First-principles data

Q: What does HISS give for Mg₂Pt₉Ir [P4/mmm, No. 123]?
A: The density of states within about 0.4 eV of the Fermi level is 0.382 states/eV per atom and the spin polarisation near the Fermi level is -4.53 %.

Q: What does TM give for AgCd5 [I4/mcm]?
A: The density of states within about 0.4 eV of the Fermi level is 0.305 states/eV per atom.

Task: estimate the r²SCAN result for In₇NAs₃Bi₃ [R3m, No. 160] (cell parameters taken from In₇NAs₃Sb₃).
Answer: density of states within about 0.4 eV of the Fermi level 0.141 states/eV per atom

Task: estimate the TM result for Sr3ZrFe2O9 [P4/mmm].
Answer: density of states within about 0.4 eV of the Fermi level 0.229 states/eV per atom, spin polarisation near the Fermi level -34.33 % and largest spin moment on one atom 2.937 μB

Task: estimate the r²SCAN result for NbGeC₂ [P3m1, No. 156] ((0001) in-plane biaxial strain of +2%, no out-of-plane cell relaxation).
Answer: density of states within about 0.4 eV of the Fermi level 0.305 states/eV per atom, energy relative to the unstrained cell 13.47 meV/atom and mean in-plane stress, positive in tension 8.079 GPa

Task: estimate the r²SCAN result for TiCoIrAg [P4₂22, No. 93] (remark: doubtful).
Answer: density of states within about 0.4 eV of the Fermi level 0.644 states/eV per atom, spin polarisation near the Fermi level -38.71 % and largest spin moment on one atom 1.674 μB

Q: What does r²SCAN-L give for Zr₂Nb₂Ta₄SiGe₃ [I4mm, No. 107] (+1.6% strain applied along the [001] axis)?
A: The density of states within about 0.4 eV of the Fermi level is 0.426 states/eV per atom.

Q: What does HSEsol give for Ni₂Fe₂Co₂Pd [Cm, No. 8] (R3m ordered phase, 0% dissimilar pairs) (remark: doubtful: the cells may be in different spin or electronic states, so their differences needn't come from the stated change)?
A: The density of states within about 0.4 eV of the Fermi level is 0.492 states/eV per atom, the spin polarisation near the Fermi level is -55.91 % and the largest spin moment on one atom is 3.219 μB.